Calculated properties

r2SCAN predicts that Ba3O5Ru (No. 58) (without spin polarization) has a crystal density of 6.65 g/cm3, a cohesive energy Ec of 5.34 eV/atom and a DOS at the Fermi level of 0.388 per eV per atom.
r2SCAN gives the (221) surface of Mn3Co (P42/mnm) a surface energy per unit area of 2.01 J m-2.
r²SCAN+U+rVV10 gives CrO6Sn2 (No. 14) a volume per atom of 11.2 A^3/atom.
r²SCAN+U gives CaMnAl2O6 (P21/c) a formation energy ΔEcp relative to the most competing phases of 18 meV per atom.
r2SCAN predicts that Sn3Ge5 (Pmn21) has a net spin moment of 0.00 μB/atom.
r2SCAN gives Ni2GeSi (P21/m) a net spin moment of 0.00 μB/atom.
PBEsol predicts that Co3CuGa2Ti2 (No. 129) (remark: the magnetic order is undecided) has a maximum on-site magnetic moment of 0.61 Bohr magnetons, a net magnetization of 0.08 T and a magnitude of the spin polarization at the Fermi level of 10 %.
r2SCAN gives ZrFeSn2 (Pmmn) a ΔHf of -0.30 eV/atom.